First-principles data

compound, system, theory, remark, result
Ru(0001) with no preadsorbed species, "band of the antisymmetric W-F stretch of F bonded to Ru and W (the lower in wavenumber of 2 such; one mode per cell) at the reacting site after the step WF6 → WF5* + F*, 1.0 nm² cell", rev-vdW-DF2, the product may have lower forms, average bond length for the stretching mode 2.033 Å
α-cristobalite SiO2(101) with 4.9 single silanols per nm², "band of the Si-O stretch of OH bonded to Si (mixed with the motion of the slab's own bonds; 3 modes per cell) at the reacting site after the step Y-O-H* + HfCl4 → Y-O-HfCl3* + HCl (earlier: YCp3 binds at O-H and loses Cp as CpH, then H2O replaces the grafted group's Cp with OH, releasing CpH (twice)), 1.6 nm² cell", rev-vdW-DF2, "one OH had gained or lost an atom beforehand, which the equation doesn't show; the product may have lower forms", average bond length for the stretching mode 1.646 Å
"W(110)-(2×1)-O surface, 0.5 ML O in threefold hollows", "band of the antisymmetric C-H stretch of CH3 bonded to N (3 modes per cell) at the reacting site after the step SiMe3(NMe2) → SiMe3* + NMe2*, 1.1 nm² cell", r²SCAN+rVV10, the product may have lower forms, "average bond length for the stretching mode 1.095 Å; interatomic force constant along the bond axis, from the Cartesian Hessian 29.1 eV/Å²"
"hydroxylated α-Al2O3(1-102), with 4.1 terminal OH and 4.1 bridging OH per nm²", "band of the O-H stretch of hydrogen-bonded OH bonded to three Al (the 2nd highest in wavenumber of 3 such; one mode per cell) at the reacting site after the step O-H* + SiMe3(NMe2) → O-SiMe3* + HNMe2, 1.2 nm² cell", rev-vdW-DF2, the product may have lower forms, average bond length for the stretching mode 1.027 Å
amorphous InGaZnO4 with 6.9 OH per nm², "band of the Si-H stretch of SiH2 bonded to two O (the lower in wavenumber of 2 such; one mode per cell) at the reacting site after the step O-H* + O-SiH2(NHtBu)* → (O)2SiH2* + tBuNH2 (earlier: SiH2(NHtBu)2 binds at O-H and loses NHtBu as tBuNH2), 1.2 nm² cell", r²SCAN+rVV10, "one small patch, and a learned potential made the glass; the product may have lower forms", "average bond length for the stretching mode 1.499 Å; interatomic force constant along the bond axis, from the Cartesian Hessian 14.5 eV/Å²"
bare Mo(110), "band of the symmetric Mo-C stretch of CH bonded to two C and two Mo (mixed with the Mo-C stretch of CH bonded to two C and Mo; skeletal bend at CH bonded to two C and two Mo; one mode per cell) at the reacting site after the step RuCp2 → Ru(C5H5)* + C5H5*, 1.1 nm² cell", PBEsol, the product may have lower forms, average bond length for the stretching mode 2.325 Å
Co(0001) with no preadsorbed species, "band of the symmetric Co-N stretch of NH bonded to C and two Co (mixed with the motion of the slab's own bonds; one mode per cell) at the reacting site after the step aniline → NHPh* + H* (aniline dissociates at a bond to H), 0.8 nm² cell", PBEsol, the product may have lower forms, average bond length for the stretching mode 2.082 Å
β-Si3N4(0001) with 6.0 OH and 6.0 NH per nm², "band of the antisymmetric Si-N stretch of NH bonded to two Si (mixed with the Si-O stretch of OH bonded to Si; one mode per cell) at the reacting site before the step O-H* + HfCl4 → O-HfCl3* + HCl, 1.5 nm² cell", PBEsol, -, average bond length for the stretching mode 1.730 Å
hydroxyl-terminated monoclinic HfO₂(-111) with 2.3 terminal and 2.3 bridged OH per nm², "band of the antisymmetric C-H stretch of CH3 bonded to In (4 modes per cell) at the reacting site after the step O-H* + InMe3 → O-InMe2* + CH4, 1.3 nm² cell", PBEsol, another conformer than in r2SCAN+rVV10; the product may have lower forms, average bond length for the stretching mode 1.102 Å
"Si₀.₅Ge₀.₅(100) dimer row with OH on Si and H on Ge in every dimer, alternating side to side", "band of the Ge-H stretch of GeH bonded to three Si (one mode per cell) at the reacting site after the step O-H* + MoO2Cl2 → O-MoO2Cl* + HCl, 1.2 nm² cell", r²SCAN+rVV10, one random arrangement of the alloy; the product may have lower forms, "average bond length for the stretching mode 1.536 Å; interatomic force constant along the bond axis, from the Cartesian Hessian 15.4 eV/Å²"
Si(001)-(2×1) surface terminated with hydrogen except at the reaction site, "band of the Si-C stretch of CH3 bonded to Si (one mode per cell) at the reacting site after the step SiH3CH3(g) → SiH3* + CH3* (at the two atoms of one dimer (bare Si and bare Ge)), 2.4 nm² cell", rev-vdW-DF2, the product may have lower forms, average bond length for the stretching mode 1.897 Å
"TiN(111), with a full layer of F in the places of the next N", "band of the symmetric Ti-F stretch of F bonded to three Ti (the higher in wavenumber of 2 such; one mode per cell), 0.9 nm² cell", rev-vdW-DF2, an idealized termination, average bond length for the stretching mode 2.140 Å